DFT results

Q: What does r²SCAN+rVV10 give for C₁₄H₁₅FN₄O₄ in P1̄?
A: The energy above the convex hull is 231 meV atom⁻¹, the atomisation energy per atom is 4.91 eV/atom and the volumetric mass density is 1.60 g cm⁻³.

Q: What does r²SCAN+rVV10 give for GaCdIBr₄ in C2/m?
A: The energy above the convex hull is 84 meV atom⁻¹, the atomisation energy per atom is 2.50 eV/atom, the volumetric mass density is 3.73 g cm⁻³ and the DFT+SOC formation energy is -0.819 eV/atom.